Simulation summary

orthorhombic Hf$_{2}$IrGe (hafnium iridium germanide) [Pmc2$_{1}$] by r2SCAN, from the Fermi surface -> direction-averaged plasma frequency 2.80 eV
CsIr2P2 [I4/mmm] by r2SCAN, from the Fermi surface -> direction-averaged plasma frequency 3.42 eV
monoclinic MoO2 [P21/c] by r2SCAN, from the Fermi surface -> direction-averaged plasma frequency 2.45 eV
tetragonal Mn$_{2}$Th$_{4}$Sb$_{3}$N$_{4}$ [I4/mmm] by r2SCAN, from the Fermi surface -> direction-averaged plasma frequency 2.57 eV
orthorhombic LaPt$_{2}$Si (lanthanum platinum silicide) [Cmcm] by r2SCAN, from the Fermi surface -> direction-averaged plasma frequency 4.34 eV
tetragonal LaIrSi$_{3}$ (lanthanum iridium silicide) [I4mm] by r2SCAN, from the Fermi surface -> direction-averaged plasma frequency 4.02 eV
K2Mn3P3 [Imm2] by r2SCAN, from the Fermi surface -> direction-averaged plasma frequency 1.67 eV
orthorhombic Hf$_{3}$Os$_{2}$IrGe$_{3}$ (hafnium osmium iridium germanide) [Ima2] by r2SCAN, from the Fermi surface -> direction-averaged plasma frequency 2.50 eV
CoTiNb2S6 [P6322] by r2SCAN, from the Fermi surface -> direction-averaged plasma frequency 1.92 eV
tetragonal Mg-Pt-Zn compound Mg$_{3}$Pt$_{4}$Zn [P4/mmm] by r2SCAN, from the Fermi surface -> direction-averaged plasma frequency 6.64 eV
tetragonal Y-Bi compound Y$_{2}$Bi [I4/mmm] by r2SCAN, from the Fermi surface -> direction-averaged plasma frequency 2.80 eV
monoclinic La$_{2}$PtSi$_{2}$ (lanthanum platinum silicide) [C2/m] by r2SCAN, from the Fermi surface -> direction-averaged plasma frequency 1.90 eV